First-principles data

Within PBEsol+D3, As substituting for N in Ca4N2ClI (R-3m) (1 in 8) (remark: doubtful: it includes the strain energy of another functional's geometry) is found to have a substitution energy E_sub of 1.40 eV.

Within HSE06, a neutral chromium-on-niobium antisite (site 3 of 3) in Nb5Cr (Cmmm) (24-atom cell, Cr-rich growth conditions) (remark: doubtful: it includes the strain energy of another functional's geometry) is found to have an energy of formation of 1.70 eV.

Within r2SCAN, a (100) slab of SrNi2Si2N (I4/mmm) (3.8 Å thick film) is found to have an electron work function of 3.67 eV.

Within optB88-vdW, a (010) slab of magnesium orthosilicate (Fddd) (9.3 Å thick film) is found to have an ionisation energy of 7.63 eV.

Sr2Ca2FePtO8 (Amm2) was studied in CHGNet 0.3.0 (machine-learned potential), where its mean atomic volume equals 13.6 Å³ per atom.

A (110) slab of HfFeIrGa (F-43m) (4.3 Å thick film) was studied in MS0, where its net magnetization equals 0.45 μ_B/atom.

A (001) slab of MgZrRh (Pnma) (4.1 Å thick film) was studied in r²SCAN+rVV10, where its electron work function equals 2.89 eV.

Within PBEsol, a neutral Y vacancy in Y2Rh3Au (R-3m) (24-atom cell, from the pure elements) is found to have an energy of formation of 2.41 eV.

Within SCAN+rVV10, a (110) slab of Heusler TaNi2Ga (10.4 Å thick film) is found to have an electron work function of 4.64 eV.

Within LDA, a (001) slab of Cs3H2F (Immm) (6.5 Å thick film) is found to have an ionisation energy of 3.01 eV.

A (11-20) slab of Mg4Ir2GeSi (P-6m2) (4.2 Å thick film) was studied in r2SCAN, where its calculated Eg equals 0.00 eV.

The neutral niobium vacancy (site 1 of 2) in K3TaNb2O9 (Pm) (30-atom supercell) was studied in r2SCAN (remark: doubtful: the moment doesn't fit the electron count, so bands are partly filled on this k-mesh), where its total magnetization of the cell equals 4.875 μB and its largest single-site spin moment (m_max) equals 1.003 μB.

A gallium-for-indium substitution in Np2Ni2In (P4/mbm) (substituted fraction x = 1/6) was studied in PBEsol (remark: not the ground state), where its density of electronic states g(E) within roughly 0.4 eV on either side of the Fermi level equals 2.659 states/eV per atom, its spin polarisation of the electronic states near the Fermi level equals 72.76 %, its total magnetization of the cell equals 42.78 μB and its largest single-site spin moment (m_max) equals 3.177 μB.

Within r2SCAN, the neutral strontium vacancy in SrZnBiSb (C2/m) (relative to the pure elements, supercell of 32 atoms) (remark: doubtful) is found to have an energy of formation of 3.11 eV.

Within GW (G0W0 from r²SCAN), CsRb2IrO4 (I-4m2) (remark: doubtful) is found to have a calculated largest energy gap near the Fermi level of 2.173 eV.

Within HSE06, a (010) slab of La2PtSn2 (C2/m) (7.0 Å thick film) is found to have a density of electronic states g(E) within roughly 0.2 eV on either side of the Fermi level of 0.500 states/eV per atom.

A (11-20) slab of YScPd4Sn2 (R-3m) (9.3 Å thick film) was studied in LDA, where its electron work function equals 3.68 eV.

A niobium-for-chromium substitution in Ta2CrC3 (P-3m1) (substituted fraction x = 1/8) was studied in PBEsol+DMFT, where its largest paramagnetic-state d-shell local moment at long times equals 1.587 μB and its max. d-shell μ_inst equals 2.382 μB.

The (100) surface of InAl2As3 (Cmc21) (12.3 Å film) was studied in SCAN+rVV10, where its ionisation energy equals 5.59 eV.

Within rVV10, a sheet of Sn4PtS3Se7 (Cm) (1 layer) (remark: doubtful) is found to have an ionisation energy of 6.11 eV.

The (11-20) surface of Cd4HgS2Se3 (R3m) (8.5 Å film) was studied in r2SCAN, where its calculated Eg equals 1.61 eV.

Within r²SCAN+D3(BJ), a sheet of UO2F2 (R-3m) (2 layers) is found to have an energy of cleavage of 0.21 J m-2.

Within PBEsol, NbRuPt2 (P4/mmm) is found to have a lattice parameter along the a axis of 3.846 Å and a unit-cell parameter c of 4.029 Å.

A (010) slab of Sr4Ca3Au2 (C2/m) (8.3 Å thick film) was studied in r²SCAN+D4, where its electron work function equals 2.59 eV.